Calculated properties

Crystal, Symmetry, Method, Remark, Im(ñ) at 589 nm
Hf₃In, P6₃/mmc, r2SCAN meta-GGA, doubtful: two programs disagree under PBEsol, 2.768